Computed values

Crystal, Space group, System, Functional, net spin magnetisation per cell [μB], Maximum local spin moment [μB]
K3NbO8, I-42m, "neutral K vacancy (12-fold site), 24-atom cell", LDA, 1, 0.125
α-quartz beryllium fluoride, P3₁21, "O replacing F (O_{F}), 16.7% O", LDA, 1, 0.514